Computed values

Ge2ZrTiO8 in C222 by PBEsol → volume 12 Å³/atom
rhombohedral ZnSiBi2 in #160 by PBE → volume 32 Å³/atom
monoclinic Y2ScAlN4 in #8 by MACE-MPA-0 (machine-learned potential) → volume 13 Å³/atom
HfTiRuCu in P4mm by PBEsol → volume 15 Å³/atom
orthorhombic BaBiO2Cl in #63 by MACE-MPA-0 (machine-learned potential) → volume 24 Å³/atom
orthorhombic Mg3ZnF8 in #71 by r2SCAN → volume 11 Å³/atom
orthorhombic Hf2GaAl in #65 by MACE-MPA-0 (machine-learned potential) → volume 18 Å³/atom
monoclinic V2Pt5NiSi8 in #6 by PBEsol → volume 14 Å³/atom
orthorhombic BaSrHf2O6 in #63 by PBE → volume 14 Å³/atom
hexagonal NbCu in #194 by PET-OMat-S (machine-learned potential) → volume 17 Å³/atom
monoclinic Sn4Si3Ge5 in #8 by PBEsol → volume 26 Å³/atom
Hf3Ge3N4O6 in Amm2 by PBEsol → volume 13 Å³/atom